Computed values

Within r²SCAN+DMFT at 600 K with a fixed double counting, paramagnetic, Nb2MnAl5 (space group P-4m2) (double counting: fixed, bands: r2scan, kelvin: 600) is found to have a charge gap of the paramagnetic DMFT solution of 0.0 eV, a DMFT long-time local moment along one axis in the paramagnetic state, maximum over sites of 2.80 μ_B and a largest instantaneous local magnetic moment along one axis from DMFT of 3.15 μ_B.

A (100) slab of SbAs (space group Pnma) was studied in r²SCAN+rVV10, where its IP equals 4.3 eV.

The (201) surface of Li2Fe2Ru2O9 (space group Pbcn) was studied in r2SCAN, where its surface energy σ equals 1.2 J/m^2.

MnVHfC (space group I4mm) was studied in r2SCAN, where its density ρ equals 9.24 g/cm³, its decomposition energy (negative if stable) equals 108 meV atom⁻¹, its cohesive energy of the solid equals 6.02 eV atom⁻¹ and its total DOS at the Fermi energy equals 0.35 per eV per atom.

ScTi2VRu8Ge3As (space group P4/mmm) was studied in r2SCAN, where its maximum on-site magnetic moment equals 1.06 μ_B, its magnetisation μ0M equals 0.00 T, its modulus of the electron spin polarization P(EF) equals 0.00 % and its energy by which FM order is favored over the best competing order equals -6 meV per magnetic atom.

Within PET-MAD, harmonic, on a structure that the potential relaxed and DFT didn't, Hf2Te5 (space group P21/m) is found to have a lowest Γ-point optical phonon frequency from a machine-learned potential (negative if imaginary) of 29 1/cm, a highest zone-centre mode wavenumber from an ML force field neglecting LO/TO splitting of 210 1/cm, a lowest cell-doubling zone-boundary phonon frequency (MLIP, imaginary modes shown as negative) of 13 1/cm, a frequency of the most unstable phonon mode with a machine-learned interatomic potential (negative, or 0 if all modes are stable) of 0 1/cm, a maximum phonon frequency (machine-learning potential) of 210 1/cm and a ⟨ωph⟩ (ML potential) of 102 1/cm.

Fe4ZrSc (space group F-43m) (double counting: fixed, bands: r2scan, kelvin: 600) was studied in r²SCAN+DMFT at 600 K with a fixed double counting, paramagnetic, where its charge gap of the paramagnetic DMFT solution equals 0.0 eV, its DMFT long-time local moment along one axis in the paramagnetic state, maximum over sites equals 0.84 μ_B and its largest instantaneous local magnetic moment along one axis from DMFT equals 1.98 μ_B.

HgCuO2 (space group P21/c) was studied in r²SCAN+rVV10, where its net spin moment equals 0.0 μB per atom.

Within r2SCAN, Pd13Co2Ti5 (space group P4/mmm) is found to have a density ρ of 10.04 g/cm³, a decomposition energy (negative if stable) of 33 meV atom⁻¹, a cohesive energy of the solid of 4.87 eV atom⁻¹ and a total DOS at the Fermi energy of 0.27 per eV per atom.

AuPtLaCaAs2 (space group Pmma) was studied in r2SCAN, where its formation energy from the elements equals -1.2 eV atom⁻¹.

GeNb2O5 (space group P-1) (non-spin-polarized) was studied in r2SCAN, where its formation energy from the elements equals -2.4 eV atom⁻¹.

Within HSE06, chalcopyrite AlInAs2 (space group I-42d) is found to have a calculated smallest direct band-gap energy Eg,dir of 1.57 eV.

TiGaAsO6 (space group Pna21) was studied in r²SCAN+rVV10, where its average volume per atom equals 10 Å³/atom.

Within r2SCAN, CoTa3B4 (space group Pmmm) is found to have a density ρ of 13.00 g/cm³, a decomposition energy (negative if stable) of 27 meV atom⁻¹, a cohesive energy of the solid of 7.40 eV atom⁻¹ and a total DOS at the Fermi energy of 0.34 per eV per atom.

Within HSE06, AlAsO4 (space group C2221) is found to have a calculated band gap of 6.3 eV.

Cs3C2N2Cl (space group P-3m1) was studied in HSE06, where its calculated band gap equals 6.2 eV.

CuK3Sb2 (space group P21) (non-spin-polarized) was studied in r2SCAN, where its formation energy from the elements equals -0.4 eV atom⁻¹.

chalcopyrite ZnSiN2 was studied in the RPA on the bulk modulus (on r²SCAN's orbitals), where its random phase approximation (RPA) bulk modulus B equals 213 GPa.

Within r2SCAN, UAgSmO5 (space group C2/m) is found to have a density ρ of 8.40 g/cm³ and a total DOS at the Fermi energy of 0.309 per eV per atom.

WIrAg2O6 (space group P21/m) was studied in r2SCAN, where its average volume per atom equals 16 Å³/atom.

MoScO3 (space group P-1) was studied in HSE06, where its formation energy from the elements equals -2.6 eV atom⁻¹.

Mn4MoTa (space group F-43m) was studied in r2SCAN, where its average volume per atom equals 14 Å³/atom.

Within r²SCAN+U, a (013) slab of VMgSiO4 (space group Imma) (remark: may be polar) is found to have a surface energy σ of 1.5 J/m^2.

YNiRuIrPdZn (space group Cm) was studied in r2SCAN, where its density ρ equals 11.04 g/cm³, its decomposition energy (negative if stable) equals 70 meV atom⁻¹, its cohesive energy of the solid equals 5.10 eV atom⁻¹ and its total DOS at the Fermi energy equals 0.56 per eV per atom.